With PBEsol, we obtain for In4Ga3As4Sb3 (R3m) an incompressibility of 52 GPa.
Calculations on K2CoF2Br2 (C2/m) with CHGNet 0.3.0 (machine-learned potential) yield an incompressibility of 23 GPa.